| Crystal | Symmetry | Case | Theory | E(ε) − E(0) [meV per atom] | Average in-plane stress (tensile positive) [GPa] |
|---|---|---|---|---|---|
| rhombohedral Bi2Te3 (bismuth telluride) | R-3m, no. 166 | -2.25% (0001) biaxial strain | GFN1-xTB (tight binding) | 4.180 | -0.996 |
| trigonal Cd2AsCl | P3m1, no. 156 | -3.6% (0001) biaxial strain, out-of-plane dimension fixed | PBE | 27.13 | -3.927 |